Calculated properties

Calculations on CsAgHg<sub>2</sub>Si<sub>2</sub>Te<sub>6</sub> (P-1, #2) with r2SCAN+rVV10 yield a shear modulus of 7.1 GPa and a Young's modulus of 18.2 GPa. With DFT-r2SCAN, we obtain for MgTi<sub>36</sub>CdSi<sub>16</sub>N<sub>18</sub> (P-6m2, #187) a density of 4.76 g/cm³, a cohesive energy of 5.89 eV/atom and a states at Fermi level of 0.377 per eV per atom. With r2SCAN+rVV10, we obtain for a GaAl<sub>3</sub>Sb<sub>3</sub>As(230) slab (Pmn2<sub>1</sub>, #31) a surface energy of 0.7 J/m². With DFT-r2SCAN, we obtain for Ac4Mg7Ge6 (C2/m) a shear modulus of 41 GPa and a Young's modulus of 100 GPa.